Computed values

Within PBE, a neutral Zr monovacancy in Si₆Ta₂Zr in C222 (36-site supercell, all Δμ = 0 relative to the elemental phases) is found to have a formation energy of 3.9 eV.

A neutral Ba interstitial in BaHg2Si2Se7 in Pc (24-atom cell, from the pure elements) was studied in PBE+D3 (remark: doubtful: it includes the strain energy of another functional's geometry), where its formation energy equals -2.8 eV.

Within PET-MAD-S 1.6 (machine-learned potential), a neutral Si monovacancy (next to 1 Si and 3 Sn) in Si₂Sn in P3m1 (24-atom cell, Sn-rich growth conditions) is found to have a formation energy of 2.1 eV.

A neutral H interstitial in Ga₄Ti₂Y in I4/mmm (28-site supercell, all Δμ = 0 relative to the elemental phases) was studied in AM05 (remark: doubtful: it includes the strain energy of another functional's geometry), where its formation energy equals -0.3 eV.

Within revTPSS, a neutral Ge-on-Mg antisite in antifluorite Mg2Ge in Fm-3m (24-atom cell, Ge-rich) (remark: doubtful: it includes the strain energy of another functional's geometry) is found to have a formation energy of 0.7 eV.

A neutral Se monovacancy (next to 3 Ti) in S₂Se₂SnTi in P3m1 (24-site supercell, all Δμ = 0 relative to the elemental phases) was studied in SevenNet-l3i5 (machine-learned potential) (remark: doubtful: it includes the strain energy of another functional's geometry), where its formation energy equals 1.6 eV.

A neutral Al monovacancy in AlHf₄N₃ in P6₃/mmc (48-site supercell, all Δμ = 0 relative to the elemental phases) was studied in PBE, where its formation energy equals 3.3 eV.

Within PBE, a neutral vanadium monovacancy in rutile vanadium dioxide (24-atom cell, V-rich growth conditions) (remark: doubtful: it includes the strain energy of another functional's geometry) is found to have a formation energy of 4.5 eV.

A neutral H interstitial in rock salt tin antimonide in Fm3̄m (32-atom cell, Sb-rich growth conditions) was studied in PET-OMAD-S (machine-learned potential), where its formation energy equals 0.8 eV.

Within PBE, a neutral Cu vacancy in WMoCuAl5 in P4/mmm (32-atom cell, from the pure elements) is found to have a formation energy of 1.3 eV.

Within PBEsol, a neutral Si monovacancy (site 5 of 5) in ordered Ge₀.₃₇₅Si₀.₆₂₅ in Cm (32-atom cell, Ge-rich growth conditions) (remark: doubtful: it includes the strain energy of another functional's geometry) is found to have a formation energy of 2.5 eV.

A neutral Li interstitial in zinc blende beryllium selenide (32-atom cell, Be-rich growth conditions) was studied in PBEsol (remark: doubtful), where its formation energy equals 1.5 eV.

A neutral Nb monovacancy in Nb₂Zr in Fd3̄m (24-atom cell, Zr-rich growth conditions) was studied in MACE-MPA-0 (machine-learned potential), where its formation energy equals 1.9 eV.

Within optB88-vdW, a neutral Sr monovacancy (next to 12 Sr) in ordered Ba₀.₂Sr₀.₈ in R3̄m (35-atom cell, Sr-rich growth conditions) (remark: doubtful: it includes the strain energy of another functional's geometry) is found to have a formation energy of 1.6 eV.

A neutral N vacancy in Ga2NAs in P-4m2 (32-atom cell, from the pure elements) was studied in PBEsol, where its formation energy equals 1.2 eV.

Neutral interstitial In in Al₂InP₃ in I4̄m2 (30-site supercell, all Δμ = 0 relative to the elemental phases) was studied in PBE (remark: doubtful: it includes the strain energy of another functional's geometry), where its formation energy equals 5.0 eV.

Neutral antisite Se on the Sn sublattice (site 2 of 4) in ordered SnS₁.₂₅Se₀.₇₅ in P3m1 (36-site supercell, all Δμ = 0 relative to the elemental phases) was studied in MACE-MPA-0+D3(BJ) (machine-learned potential), where its formation energy equals 1.9 eV.

Within MACE-MPA-0 (machine-learned potential), a neutral Zn interstitial in MgZn5O6 in P3m1 (36-atom cell, from the pure elements) is found to have a formation energy of 3.3 eV.

Within PBE+D3(BJ), neutral antisite Bi on the Te sublattice (5-fold site) in BiS₃Sb₃Te₃ in Cm (30-site supercell, all Δμ = 0 relative to the elemental phases) is found to have a formation energy of 0.6 eV.

A neutral Te vacancy (next to 2 La and 4 Te) in a sheet of LaYTe6 (32-atom cell, from the pure elements) was studied in SevenNet-0 (machine-learned potential), where its formation energy equals 0.5 eV.

Within PBEsol, a neutral V vacancy in TiVO4 in P-421m (24-atom cell, from the pure elements) is found to have a formation energy of 6.9 eV.

A neutral Sn monovacancy in rock salt tin arsenide (32-atom cell, As-rich growth conditions) was studied in PBEsol, where its formation energy equals 1.3 eV.

A neutral P monovacancy (next to 4 Ti and 2 Zr) in a sheet of P₂Te₄Ti₃Zr (20-site supercell, all Δμ = 0 relative to the elemental phases) was studied in PBEsol, where its formation energy equals 3.9 eV.

Within MACE-MPA-0 (machine-learned potential), a neutral Si-on-S antisite in ZrSiS in Cmme (under +1.6% of biaxial strain in the (110) plane, 24-atom cell, from the pure elements) is found to have a formation energy of 2.6 eV.